Simulation summary

zinc blende SiC, Er-on-Si substitution (ErSi); r²SCAN with HSE06 band edges (remark: this method missed its lab check on levels); zero phonon line (electron capture at charge 0): 1.14 eV; relaxation energy (electron capture at charge 0): 0.48 eV; mean phonon energy (electron capture at charge 0): 73 meV; lower bound on the Huang Rhys factor (electron capture at charge 0): 6.5; classical barrier to nonradiative capture (electron capture at charge 0): 0.23 eV; emission width at 300 K (electron capture at charge 0): 0.47 eV
Si2ON2 [Cmc21], Co on Si's site; HSE06 (remark: this method missed its lab check on levels); zero phonon line (hole capture at charge -2): 3.53 eV; relaxation energy (hole capture at charge -2): 0.79 eV; mean phonon energy (hole capture at charge -2): 107 meV; lower bound on the Huang Rhys factor (hole capture at charge -2): 7.3; classical barrier to nonradiative capture (hole capture at charge -2): 2.40 eV; emission peak if radiative (hole capture at charge -2): 2.75 eV
Al7BN8 [Cm], interstitial O, an ordered alloy; r²SCAN with HSE06 band edges (remark: a lower state may be missing; the guest may have taken a host atom's site); zero phonon line (electron capture at charge +1): 3.18 eV; relaxation energy (electron capture at charge +1): 1.20 eV; mean phonon energy (electron capture at charge +1): 91 meV; lower bound on the Huang Rhys factor (electron capture at charge +1): 13.2; classical barrier to nonradiative capture (electron capture at charge +1): 0.82 eV; emission width at 300 K (electron capture at charge +1): 0.80 eV
ordered Hf0.5Zr0.5O2 [P2_1], N in an interstitial position (N_i), chemically ordered alloy; HSE06 (remark: a lower state may be missing; this method missed its lab check on levels); zero phonon line (hole capture at charge -1): 2.89 eV; relaxation energy (hole capture at charge -1): 1.27 eV; emission peak if radiative (hole capture at charge -1): 1.62 eV; emission width at 300 K (hole capture at charge -1): 0.78 eV
α-Al2O3, Ag in an interstitial position (Ag_i); DD-RSH-CAM (remark: a lower state may be missing; the guest may have taken a host atom's site; the carriers may be the host's own; this method missed its lab check on levels); zero phonon line (electron capture at charge +2): 6.42 eV; relaxation energy (electron capture at charge +2): 1.60 eV; mean phonon energy (electron capture at charge +2): 80 meV; lower bound on the Huang Rhys factor (electron capture at charge +2): 20.0; classical barrier to nonradiative capture (electron capture at charge +2): 3.61 eV; emission peak if radiative (electron capture at charge +2): 4.82 eV
beta-Si3N4 [P63/m], interstitial Au; DD-RSH-CAM (remark: a lower state may be missing; a charge may not be stable; this method missed its lab check on levels); zero phonon line (hole capture at charge 0): 4.15 eV; relaxation energy (hole capture at charge 0): 0.85 eV; mean phonon energy (hole capture at charge 0): 75 meV; lower bound on the Huang Rhys factor (hole capture at charge 0): 11.3; classical barrier to nonradiative capture (hole capture at charge 0): 3.21 eV; emission peak if radiative (hole capture at charge 0): 3.30 eV
wurtzite ZnO [P63mc], Au on Zn's site; DD-RSH-CAM (remark: this method missed its lab check on levels); zero phonon line (electron capture at charge +1): 2.43 eV; relaxation energy (electron capture at charge +1): 0.68 eV; mean phonon energy (electron capture at charge +1): 55 meV; lower bound on the Huang Rhys factor (electron capture at charge +1): 12.4; classical barrier to nonradiative capture (electron capture at charge +1): 1.13 eV; emission peak if radiative (electron capture at charge +1): 1.75 eV
2H-MoS2 [P63/mmc], interstitial H; DD-RSH-CAM (remark: a charge may not be stable; not checked against measurements); zero phonon line (hole capture at charge 0): 0.94 eV; relaxation energy (hole capture at charge 0): 0.66 eV; mean phonon energy (hole capture at charge 0): 37 meV; lower bound on the Huang Rhys factor (hole capture at charge 0): 18.0; classical barrier to nonradiative capture (hole capture at charge 0): 0.03 eV
2H-WSe2, Ba-on-W substitution (BaW); DD-RSH-CAM; zero phonon line (hole capture at charge -2): 1.05 eV; relaxation energy (hole capture at charge -2): 0.05 eV; emission peak if radiative (hole capture at charge -2): 1.00 eV; emission width at 300 K (hole capture at charge -2): 0.11 eV
AlN, Li-on-Al substitution (LiAl); HSE06; zero phonon line (electron capture at charge -1): 3.78 eV; relaxation energy (electron capture at charge -1): 0.75 eV; mean phonon energy (electron capture at charge -1): 77 meV; lower bound on the Huang Rhys factor (electron capture at charge -1): 9.7; classical barrier to nonradiative capture (electron capture at charge -1): 3.05 eV; emission peak if radiative (electron capture at charge -1): 3.03 eV
monoclinic ZrO2 [P21/c], vanadium (V, which isn't a vacancy) on Zr's site; DD-RSH-CAM (remark: this method missed its lab check on levels); zero phonon line (electron capture at charge 0): 3.67 eV; relaxation energy (electron capture at charge 0): 1.67 eV; mean phonon energy (electron capture at charge 0): 77 meV; lower bound on the Huang Rhys factor (electron capture at charge 0): 21.7; classical barrier to nonradiative capture (electron capture at charge 0): 0.59 eV; emission peak if radiative (electron capture at charge 0): 1.99 eV
tungstenite (WS2) [P6_3/mmc], Co in an interstitial position (Co_i); r²SCAN+rVV10 with HSE06 band edges (remark: a lower state may be missing); zero phonon line (hole capture at charge -1): 0.89 eV; relaxation energy (hole capture at charge -1): 0.09 eV; mean phonon energy (hole capture at charge -1): 38 meV; lower bound on the Huang Rhys factor (hole capture at charge -1): 2.5; classical barrier to nonradiative capture (hole capture at charge -1): 1.65 eV; emission width at 300 K (hole capture at charge -1): 0.18 eV
cubic diamond (C), substitutional Nb (NbC); DD-RSH-CAM; zero phonon line (electron capture at charge +1): 2.93 eV; relaxation energy (electron capture at charge +1): 0.69 eV; mean phonon energy (electron capture at charge +1): 54 meV; classical barrier to nonradiative capture (electron capture at charge +1): 1.81 eV; emission peak if radiative (electron capture at charge +1): 2.24 eV; emission width at 300 K (electron capture at charge +1): 0.51 eV
ZnInGaO4 [R3m], Rh on In's site; HSE06; zero phonon line (electron capture at charge +1): 1.89 eV; relaxation energy (electron capture at charge +1): 0.73 eV; mean phonon energy (electron capture at charge +1): 67 meV; lower bound on the Huang Rhys factor (electron capture at charge +1): 11.0; classical barrier to nonradiative capture (electron capture at charge +1): 0.46 eV; emission peak if radiative (electron capture at charge +1): 1.16 eV
ordered In0.75Al0.25As [P-43m], Ti-on-Al substitution (TiAl), chemically ordered alloy; r²SCAN+rVV10 with HSE06 band edges (remark: this method missed its lab check on levels); zero phonon line (hole capture at charge 0): 0.80 eV; relaxation energy (hole capture at charge 0): 0.12 eV; emission width at 300 K (hole capture at charge 0): 0.18 eV
wurtzite GaN [P63mc], Mo on Ga's site; HSE06; zero phonon line (electron capture at charge +2): 1.95 eV; relaxation energy (electron capture at charge +2): 0.61 eV; mean phonon energy (electron capture at charge +2): 87 meV; lower bound on the Huang Rhys factor (electron capture at charge +2): 7.1; classical barrier to nonradiative capture (electron capture at charge +2): 0.73 eV; emission peak if radiative (electron capture at charge +2): 1.33 eV